DFT results

## a-SnO (atomic ratio Sn:O = 33.3:66.7), point defect Nb_Sn, mean over sites, EF = EV, reference phases bcc-Nb and grey Sn
r²SCAN results
remark: the same calculation in HSE06 failed its lab check; a learned potential made the glass
defect formation energy E_f in the +1 charge state: -5.73 eV